Computed values

an O vacancy near the interface of amorphous Al2O3 on amorphous SiO2, 3.2 Å into the amorphous Al2O3 from interface 2, at a site bonded to 3 Al / HISS (remark: one site in one model; a metastable level in HSE06; not converged with the cell's size; an unsure charge correction; a lower structure may be missing; the same calculation in HSE06 missed its lab check) / transition level above valence band of amorphous Al2O3 (+2/+1) 4.92 eV